crystal	space group	system	theory	remark	result	experimental value
Cu11Ga3	Pm	-	HSE06	-	electronic DOS in a window of about ±0.4 eV centered on the Fermi energy 0.234 states/eV per atom	-
Nb3Mo13	Pm-3m	-	rev-vdW-DF2	-	electronic DOS in a window of about ±0.4 eV centered on the Fermi energy 0.520 states/eV per atom	-
Ti5V2C3	R-3m	substitutional O on the C site (O_C) (site 1 of 2), 1 in 12	r²SCAN	-	unit-cell parameter a 2.984 Å; c-axis lattice parameter 49.49 Å; ⟨d⟩ from the doped site to its 6 NNs 2.133 Å; relative variation of the volume per atom -0.023 %	-
Ca3Pd2Au7	C2/m	Zr substituting for Ca (20-fold site), 1 in 9	GGA-PBEsol	-	energy of substitution 1.7 eV	-
ordered InTe0.25Se0.375S0.375	Cm	-	rVV10	-	cell volume per atom 31 Å^3/atom	-
Mg3Au2Zn4	C2/m	-	N12	-	electronic DOS in a window of about ±0.2 eV centered on the Fermi energy 0.321 states/eV per atom	-
SrZnRhSn2	P4/nmm	-	GGA-PBEsol	without LO-TO splitting	top zone-centre optical mode 215 cm-1	-
TiNb7	I4/mmm	-	GGA-PBEsol	-	computed energy band gap 0.0 eV	Nb0.875Ti0.125 (alloy, Im-3m): band gap 0 eV (a metal, no gap)
CoNi2AgAl4	P4/mmm	neutral Co monovacancy (V_Co), 32-atom cell	r²SCAN+rVV10	doubtful	total magnetization of the cell 3.519 μB	-
Mg6Zr3Sc5	Amm2	-	PET-MAD-S 1.6 (machine-learned potential)	-	θ_D^el 335.5 K	-
TlAlMo2O8	P-3m1	-	PET-MAD-S 1.6 (machine-learned potential)	-	cell volume per atom 16 Å^3/atom	-
Ti8C4O3	C2/m	neutral C vacancy (site 3 of 3), 30-atom cell, from the pure elements	r²SCAN	-	formation energy 1.8 eV	-
AgCu5	Cmmm	-	HSE06	-	computed energy band gap 0.0 eV	-
Sr2Sn2Bi(110)	Cmmm	4.4 Å film	PET-OMAD-S (machine-learned potential)	-	γ_surf 0.6 J/m²	-
Rh8Cu(110)	I4/mmm	22.6 Å film	HSE06	-	vacuum work function 5.2 eV	-
W3MoO8	Cm	neutral W vacancy (site 3 of 3), 36-atom cell, from the pure elements	AM05	doubtful: it includes the strain energy of another functional's geometry	formation energy 0.6 eV	-
ScZr2P	Cmcm	substitutional B on the P site (B_P), 1 in 6	r²SCAN+SOC	doubtful: it includes the strain energy of another functional's geometry	energy of substitution 2.7 eV	-
Ta2CN(110)	Cmc21	12.4 Å film	HSE06	doubtful: it includes the strain energy of another functional's geometry	γ_surf 2.9 J/m²	-
TiNbCo2Si2	Cm	-	r²SCAN	-	computed energy band gap 0.0 eV	-
MgBi2Te4	-	substitutional Pb on the Bi site (Pb_Bi) in a sheet, 1 in 8	SG4	doubtful	vacuum work function 5.1 eV	-
YAg5Al7	C2	substitutional Ge on the Al site (Ge_Al) (next to 6 Ag, 7 Al and 1 Y), 1 in 14	r²SCAN+SOC	doubtful: it includes the strain energy of another functional's geometry	energy of substitution 0.4 eV	-
MgRuCoGe(110)	F-43m	14.6 Å film	HSE06	doubtful: it includes the strain energy of another functional's geometry	γ_surf 1.9 J/m²	-
Tl2RuCl2Br4(110)	C2/m	17.0 Å film	GGA-PBEsol	-	total magnetic moment per atom 0.2 Bohr magnetons per atom	-
CsTiSeS2(100)	P-1	10.8 Å film	HSEsol+SOC	-	computed energy band gap 1.9 eV	-
TaNiP	Pnma	-	PBEsol+DMFT	-	largest local d moment surviving at long times in the paramagnet 0.000 μB; maximum instantaneous local moment of a d shell 0.982 μB; quasiparticle mass enhancement 1/Z 1.074	-
VNi2Te3	P21/m	-	rVV10	-	electronic DOS in a window of about ±0.4 eV centered on the Fermi energy 0.707 states/eV per atom	-
CBiO3	-	neutral C vacancy in a sheet, 40-atom cell	HISS	doubtful	electron affinity (EA) 5.2 eV	-
Sc3TiIr4	P4/mmm	neutral Ir monovacancy (V_Ir) (next to 6 Ir, 4 Sc and 4 Ti), 32-atom cell, from the pure elements	GGA-PBEsol	-	formation energy 2.0 eV	-
CoNi4Al5(100)	C2/m	11.7 Å film	HSE06	-	vacuum work function 4.2 eV	-
NiAuIn2(11-20)	P-3m1	6.2 Å film	GGA-PBEsol	doubtful	electronic DOS in a window of about ±0.2 eV centered on the Fermi energy 0.500 states/eV per atom	-
IrIn5(100)	I4/mcm	10.6 Å film	BEEF-vdW	-	computed energy band gap 0.0 eV	-
InSb5Te9	Cm	isolated sheet, 1 layer	rVV10	-	formation energy 0.0 eV atom⁻¹	-